Calculated properties

ordered Al$_{1.5}$In$_{0.5}$O$_{3}$ (space group C2/m) by r2SCAN → average volume per atom 9.8 Å³/atom
RbLiPbCl$_{6}$ (space group P312) by PET-MAD-S 1.6 (machine-learned potential) → average volume per atom 31.3 Å³/atom
LaZn$_{2}$As$_{2}$ (space group P-3m1) by SevenNet-0 (machine-learned potential) → average volume per atom 22.3 Å³/atom
Ag$_{2}$AuSn (space group Cmcm) by HSE12s → average volume per atom 19.6 Å³/atom